We ran ωB97M-V/SMD//B3LYP-D4 on aqueous-phase scission of the silicon–oxygen bond in SiF3-OSi(OH)3 (a molecular model for SiO2) by the F⁻ ion (associative pathway, 4 additional explicit waters, etchant concentration 1 mol/L) (remark: this method missed its lab check) and found that its Gibbs free energy of the fourth intermediate (adduct) relative to the separated reactants at 25 °C is -20.2 kJ mol⁻¹, its Gibbs free energy of the fifth transition state (Si–O bond cleavage) relative to the separated reactants at 25 °C is -17.1 kJ mol⁻¹ and its Gibbs free energy change from the separated reactants to the product complex at 25 °C is -39.9 kJ mol⁻¹.

When the Si-O hydrolysis step in acidic wet etching of SiO2 (modeled by the Si(OSiH3)F2-OSiH3 cluster) with aqueous H3O⁺ (1 explicit waters beyond the reactants, c(etchant) = 1 mol/L, associative) is calculated with PBE0-D3(BJ)/SMD//B3LYP-D4 (remark: this method missed its lab check; with so few waters the separated reactants lie too high, so the etchant seems too reactive), the Gibbs free energy of the fourth intermediate (adduct) relative to the separated reactants at 25 °C is 91.8 kJ mol⁻¹, the Gibbs free energy of the fifth intermediate (adduct) relative to the separated reactants at 25 °C is 90.8 kJ mol⁻¹, the ΔG(isolated reactants → Si–O cleavage TS4) at 25 °C is 92.2 kJ mol⁻¹ and the Gibbs free energy change from the separated reactants to the product complex at 25 °C is 59.8 kJ mol⁻¹.

We ran r2SCAN-D4/SMD//B3LYP-D4 on the cleavage of the Hf–O bond by H3PO4 in water for the Hf(OH)3-OHf(OH)3 cluster model of HfO2 (microsolvated by 2 extra waters, 1 mol/L etchant, metal binds the entering ligand first) (remark: this method missed its lab check; includes the metal's uptake of water; the metal may hold too few waters; forms with a further bridge, which can be much lower, were left out) and found that its free energy of intermediate INT4 relative to the separated reactants, unbroken bond and a new non-water ligand bound to the metal, 25 °C is -147.1 kJ mol⁻¹, its Gibbs free energy of the fifth transition state (Hf–O bond cleavage) relative to the separated reactants at 25 °C is -100.7 kJ mol⁻¹ and its Gibbs free energy change from the separated reactants to the product complex at 25 °C is -106.7 kJ mol⁻¹.

We ran ωB97M-V/SMD//B3LYP-D4 on the aqueous cleavage of the Ge-Ge bond of Ge(OH)3-GeH3 (a cluster model of germanium) by water (helped by H3PO4) (3 further explicit waters, etchant at 1 mol/L, associative path) (remark: this method missed its lab check) and found that its ΔG(I4) relative to reactants at infinite separation, bond broken, new group on the center, 25 °C is 162.2 kJ mol⁻¹ and its Gibbs free energy change from the separated reactants to the product complex at 25 °C is 26.6 kJ mol⁻¹.